{"formula": "GaAs (space group F-43m) doped with Hf to 1.4×10²¹ cm⁻³ (6.25% substitution of Ga)", "case": "periodic array of neutral dopants, at the undoped r2SCAN lattice, no spin-orbit coupling", "xc": "r²SCAN", "remark": "not checked against measurements", "cell volume times rms matrix element of the dopant potential between conduction states separated by 1.11 Å⁻¹ and lying 0.41 eV from the band edge [eV Å³]": 70}
{"formula": "Ta-doped In2O3 (Ia-3, 4.8×10²⁰ cm⁻³, 1.56% of In sites substituted)", "case": "periodic array of neutral dopants, site beside 6 O, at the undoped r2SCAN lattice, site symmetry 2, no spin-orbit coupling", "xc": "TASK on r²SCAN geometries", "remark": "not checked against measurements; another form is close in energy, and other methods may prefer it", "cell volume times rms matrix element of the dopant potential between conduction states separated by 0.54 Å⁻¹ and lying 0.99 eV from the band edge [eV Å³]": 43}
{"formula": "α-Ga2O3 (R-3c) with Ta on 6.25% of the Ga sites (2.6×10²¹ cm⁻³)", "case": "periodic array of neutral dopants, at the undoped r2SCAN lattice, no spin-orbit coupling", "xc": "HSE06 on r²SCAN geometries", "remark": "not checked against measurements; dopant states pin the Fermi level, so the carrier count is an estimate", "cell volume times rms matrix element of the dopant potential between conduction states separated by 0.86 Å⁻¹ and lying 1.91 eV from the band edge [eV Å³]": 16}